Simulation summary

1. orthorhombic LaCoS3 (Pnma, orthorhombic): HSE calculated Eg^dir 0.79 eV, calculated Eg^SOC 0.78 eV